Simulation summary

[PBEsol] Cu3Sn, (0001)-oriented film, with a thickness of about 8 Å: lattice parameter a = 5.495 Å, mean NN distance = 2.600 Å, vertical distance between the top and bottom atoms = 6.723 Å
[r2SCAN+D3(BJ)] Hf2ZrTiSe8 in #3, two-dimensional (2D) nanosheet, 1-layer slab: mean NN distance = 2.615 Å, vertical distance between the top and bottom atoms = 3.154 Å, lattice parameter a = 6.434 Å, cell length b = 7.437 Å
[PBEsol] Ti2V2W3(10-11) in #166, 3.7 Å thin film: γ_surf = 2.90 J m-2
[HSEsol] CsZnBr3(001) in #12, 11.6 Å thin film: EA = 2.07 eV
[HISS] NbMnCoGa(110) in #216, 4.2 Å thin film: largest on-site spin moment = 3.873 μ_B
[r²SCAN] KCu2TaSe4 in #6, neutral argon interstitial defect (Ar_i), 32 atoms per supercell, pure elements as reference: defect formation enthalpy ΔH_f = 1.03 eV
[PBEsol] La12PdAuIn4 in #189 (remark: doubtful: the cell and its end members may not have kept one structure): enthalpy of mixing ΔH_mix from the P-62m end members La6PdIn2 and La6AuIn2 = -0.703 meV/atom
[PBEsol] Sr2IrO3 in #71: DOS within ~0.2 eV of E_F = 0.246 states/eV per atom, Hill-averaged shear modulus G_H = 68.03 GPa, aggregate Young's modulus Y (VRH) = 172.1 GPa, Poisson's ratio from the Hill-averaged bulk and shear moduli = 0.264, polycrystalline P-wave velocity = 5.229 km s⁻¹, polycrystalline transverse sound velocity = 2.959 km s⁻¹
[HSE06] Hf2S in #164, zirconium-on-hafnium substitution (ZrHf), on 1 of 18 sublattice sites: energy of substitution = -0.18 eV
[MACE-MPA-0 (machine-learned potential)] Ca4Ag2ZnGa in #166: elastic constant C44 = 16.55 GPa, Poisson's ratio from the Hill-averaged bulk and shear moduli = 0.258, polycrystalline P-wave velocity = 3.721 km s⁻¹, polycrystalline transverse sound velocity = 2.124 km s⁻¹, elastic-constant Debye temperature T_D = 238.8 K
[HSE06] LaScPd2Ga2(10-10) in #164, 15.4 Å thin film: computed band gap = 0.00 eV
[WC] NaLi2TeF in #123: mean atomic volume = 16.9 A^3/atom